DFT results

Q: What does r²SCAN with HSE06 band edges give for substitutional Mg on the Al site in orthorhombic ZnGaAlO4 (Imma) (remark: further charges may be stable)?
A: The unpaired electrons (charge 0) is 1 and the unpaired electrons (charge -1) is 0.00.

Task: estimate the DFT (r2SCAN) result for the (100) surface of cubic NbFe4Ru (F-43m) (top layer half a layer of Ru, then 2 Fe).
Answer: work function 4.4 eV

Task: estimate the r²SCAN+rVV10 with HSE06 band edges result for substitutional F on the S site in orthorhombic Cd2ZnSe2S (Cmc2_1).
Answer: transition level above valence band (+1/-1) 1.76 eV and transition level below conduction band (+1/-1) 0.27 eV

Task: estimate the r²SCAN+rVV10 result for a neutral Na vacancy in NaSmTe2 (R-3m) (Na-rich).
Answer: unrelaxed formation energy 2.92 eV

Task: estimate the r²SCAN with HSE06 band edges result for the O vacancy in trigonal Ca2MgO3 (P-3m1) (2d site at (1/3, 2/3, 0.85)) (remark: further charges may be stable).
Answer: zero phonon line (electron capture at charge +2) 3.21 eV, relaxation energy (electron capture at charge +2) 0.95 eV, mean phonon energy (electron capture at charge +2) 57 meV, lower bound on the Huang Rhys factor (electron capture at charge +2) 16.6, classical barrier to nonradiative capture (electron capture at charge +2) 1.34 eV and emission peak if radiative (electron capture at charge +2) 2.26 eV

Task: estimate the DFT (r2SCAN) result for Ni(i) migration in CdTe (net charge 0) (remark: The lowest form's or the saddle's largest moves, in the smaller cell and then in HSE06, add up to over 0.8 Å, so HSE06's value is less sure).
Answer: migration barrier (in all three dimensions) 0.26 eV

Q: What does r²SCAN with HSE06 band edges give for the S self-interstitial in rhombohedral Sc3InS6 (R3) (Δμ at the growth limit of lowest defect ΔH_f) (remark: further charges may be stable)?
A: The formation energy with Fermi level in mid gap is 1.15 eV.

Q: What does r²SCAN+rVV10 give for the (11-1) surface of monoclinic C6H8MnO4 (C2/c) (top layer H, then H and MnHO)?
A: The surface energy is 0.4 J/m².